First-principles data

Adsorbed atomic B on the (111) surface of Cu (Fm-3m) (unreconstructed, with the A step (close-packed, with a square microfacet), on the vicinal (557) surface with terraces 12.4 Å wide, one B per 7.6 Å of step, with B in the terrace's middle, bonded to 4 Cu of the terrace) was studied in GGA-PBEsol, where its vertical distance above the unrelaxed terrace plane equals 1.03 angstrom and its shortest B-Cu interatomic distance equals 1.86 angstrom.